* TeSe2 [C2], sheet, 3 layers: rVV10 electron affinity 4.34 eV
* As2CaSrZn [Cmc21, #36], (100) facet, thickness t = 8.5 Å: vdW-DF3-opt2 electron affinity 3.50 eV
* CaO2 [Pna21, #33], (100) facet, thickness t = 3.5 Å: TM electron affinity 2.20 eV
* Ag2S2SnTe [Cmc21, #36], (100) facet, thickness t = 12.3 Å: HISS electron affinity 3.88 eV
* AlInSe2 [C2/c, #15], (001) facet, thickness t = 22.1 Å: LAK electron affinity 3.75 eV
* AuBaSbSe3 [P21/m, #11], (010) facet, thickness t = 8.1 Å: GGA-PBEsol electron affinity 3.83 eV
* In4SSe3, two-dimensional (2D) nanosheet: GGA-PBEsol (remark: doubtful) electron affinity 4.44 eV
* beta-Ge3N4, (0001) facet, thickness t = 7.7 Å: r²SCAN electron affinity 5.03 eV